Al5 Re2 Ta1 Ti1 (Cm) | rSCAN | density of states N(E) averaged over approximately EF ± 0.2 eV 0.487 states/eV per atom
Si5Ge6C (P3m1), +1.5% uniaxial strain along [0001] | SCAN | calculated bandgap 0.00 eV
Ca1 Cl6 Mn1 (R-3) | DFT-PBEsol (remark: without LO-TO splitting) | highest-frequency Γ mode without LO–TO splitting 321 cm^-1
ordered In0.8Al0.2P0.8Sb0.2 (Imm2) | DFT-PBEsol | lowest zone-centre optic mode frequency (negative when imaginary) 33.71 cm^-1
Fe2 Ga2 O5 (P-3m1), no spin | vdW-DF-cx (remark: doubtful: it includes the strain energy of another functional's geometry) | energy difference E − E(FM start) 1056 meV per Fe atom
Cl1 Cs1 Ge1 O6 (P312) | MACE-MPA-0 (machine-learned potential) (remark: without LO-TO splitting) | highest-frequency Γ mode without LO–TO splitting 716 cm^-1
F3 Ga1 V1 (Pm-3m), +2% biaxial strain in the (001) plane | DFT-r2SCAN | magnetic moment per atom 0.00 μB/atom
Ni7 Ta1 (P-6m2) | SevenNet-l3i5 (machine-learned potential) | single-crystal elastic constant C44 57.38 GPa | Poisson's ratio νH in the Hill approximation 0.359 | polycrystalline longitudinal elastic wave velocity vl 5.271 km s⁻¹ | isotropic aggregate VS 2.473 km s⁻¹ | Debye temperature from elastic constants 367.2 K
Al2 Ir2 Mn1 Ni1 Sc2 (P-4m2) | DFT-PBEsol | average volume per atom 14.3 Å³/atom
C10H22Cl4Se2Sn (C2/c), at 0.5 GPa | r2SCAN+D3(BJ) (remark: doubtful) | effective mass of electrons 5.52 mₑ
Ba1 P1 Ru2 Sb1 (I4mm) | DFT-r2SCAN | bulk modulus 78 GPa
Co2 Fe1 Ni4 Pd1 (P-4m2) | DFT-PBEsol | average volume per atom 11.1 Å³/atom
La5 Sb6 Sc1 (C2/m) | PET-OMAD-S (machine-learned potential) | E_f -1.05 eV/atom
C4 Cl3 Co1 Ge1 O4 (R3) | DD-RSH-CAM | calculated min. direct gap 7.408 eV
Ag1 Se1 Te1 Y1 (P2/m) | PET-MAD-S 1.6 (machine-learned potential) (remark: without LO-TO splitting) | highest-frequency Γ mode without LO–TO splitting 192 cm^-1
Fe3 Ni2 Pt1 (Cmmm) | WC | magnetic moment per atom 1.59 μB/atom